First-principles data

formula, symmetry, case, theory, remark, min. Ta-Ta distance at max. stress (neighbors defined at zero strain) [Å], longest Ta–Ta bond length at peak stress (bonds as defined in the unstrained crystal) [Å]
Ta, Im-3m, "under a constant hydrostatic tension of 2 GPa, in shear on (112) along [-1-11], other stresses relaxed, stress and strain counted from the hydrostatic state", DFT-r2SCAN, past the first instability in r2SCAN, 2.77, 3.64